Formula, Symmetry, Case, Theory, Remark, Result
BaTiSe3, P3m1, "As substituting for Se (9-fold site), 16.7% As", WC, doubtful, net spin moment of the cell 0.282 μB; largest spin moment on one atom 0.089 μB
Rb3NiO2, P41212, "neutral Rb vacancy (4-fold site), 24-atom cell", GAM, -, net spin moment of the cell 5.001 μB; largest spin moment on one atom 0.966 μB
GdFeO3-type LaTiO3, -, "substitutional Mn impurity at the Ti site, 1 in 8", DFT-HSE06, -, net spin moment of the cell 3 μB; largest spin moment on one atom 4.315 μB
γ-Sr2GeSe4, -, "substitutional As impurity at the Se site (3-fold site), 1 in 16", r2SCAN+D3(BJ), -, net spin moment of the cell 1 μB; largest spin moment on one atom 0.394 μB
orthorhombic GeSi11, Fmm2, "neutral vacancy on the Si sublattice (site 5 of 8), 36-atom cell", DFT-PBEsol, "doubtful: the moment doesn't fit the electron count, so bands are partly filled on this k-mesh", net spin moment of the cell 0.812 μB; largest spin moment on one atom 0.116 μB
rhombohedral Ba3UAgS6, R-3c, "substitutional Ta impurity at the U site, 1 in 4", DSH, -, net spin moment of the cell 3 μB; largest spin moment on one atom 1.285 μB
LiCa2TcH6, Fm-3m, "neutral H vacancy, 40-atom cell", DFT-r2SCAN, -, net spin moment of the cell 1 μB; largest spin moment on one atom 0.096 μB
rhombohedral Bi2Se3, -, "substitutional C impurity at the Se site (3-fold site), 8.33% C", rVV10, "doubtful: the moment doesn't fit the electron count, so bands are partly filled on this k-mesh", net spin moment of the cell 1.333 μB; largest spin moment on one atom 0.599 μB
Hf4ZrS10, P-3m1, "V substituting for Hf (site 1 of 2), 1 in 12", rVV10, -, net spin moment of the cell 1 μB; largest spin moment on one atom 1.073 μB
CdSiP2, I-42d, "Gd substituting for Cd, 1 in 8", PBEsol+SOC, doubtful, "net spin moment of the cell 7.271 μB; largest spin moment on one atom 6.713 μB; largest orbital moment on one atom, in size 0.248 μB"
orthorhombic ordered Rb0.5K0.5AuS, Amm2, "substitutional P impurity at the S site (6-fold site), 1 in 8", SOGGA, doubtful: it relaxed to a cell whose proportions differ from the given one's by over 8%, net spin moment of the cell 0.999 μB; largest spin moment on one atom 0.240 μB
hexagonal Ni2Mo3O8, P63mc, "neutral vacancy on the Mo sublattice, 26-atom cell", DFT (LDA), -, net spin moment of the cell 8 μB; largest spin moment on one atom 1.515 μB
zinc-blende CdS, -, "substitutional Si impurity at the S site, 1 in 16", DFT-r2SCAN, -, net spin moment of the cell 1.997 μB; largest spin moment on one atom 0.366 μB
monoclinic In2Ti2O7, C2/m, "substitutional H impurity at the O site (2-fold site), 1 in 21", vdW-DF, -, net spin moment of the cell 0.995 μB; largest spin moment on one atom 0.317 μB
ZnAl2SnN4, Pm, "Bi substituting for Sn, 1 in 4", TASK, -, net spin moment of the cell 0.995 μB; largest spin moment on one atom 0.286 μB
paramontroseite VO2, -, "substitutional P impurity at the vanadium site, 1 in 8", DFT-HSE06, -, net spin moment of the cell 8 μB; largest spin moment on one atom 1.076 μB
orthorhombic SrHfO3, Pnma, "substitutional K impurity at the Sr site, 1 in 8", SCAN+rVV10, -, net spin moment of the cell 0.998 μB; largest spin moment on one atom 0.067 μB
NaTaOCl4, -, "neutral Ta vacancy in a sheet, 28-atom cell", DFT (LDA), -, net spin moment of the cell 0.998 μB; largest spin moment on one atom 0.235 μB
rhombohedral ordered AlP0.5Sb0.5, R3m, "neutral Al-on-Sb antisite (site 1 of 2), 72-atom cell", DFT-HSE06, doubtful, net spin moment of the cell 2 μB
trigonal SrInP, P3m1, "neutral vacancy on the P sublattice, 27-atom cell", HLE17, doubtful, net spin moment of the cell 0.250 μB; largest spin moment on one atom 0.011 μB
Mg2SiO4, Cmc21, "Co substituting for Mg (6-fold site), 5% Co", DFT-r2SCAN, -, net spin moment of the cell 3 μB; largest spin moment on one atom 2.568 μB
tetragonal InPO4, I41/amd, "substitutional Pb impurity at the In site, 1 in 8", DFT-r2SCAN, -, net spin moment of the cell 1 μB; largest spin moment on one atom 0.297 μB
ZnAl2O4 spinel, Fd-3m, "Co substituting for Zn, 1 in 4", r2SCAN+rVV10, -, net spin moment of the cell 3 μB; largest spin moment on one atom 2.523 μB
tetragonal ScMnAsO, P4/nmm, "substitutional Cd impurity at the Sc site, 1 in 8", HSE12s, -, net spin moment of the cell 35 μB; largest spin moment on one atom 4.152 μB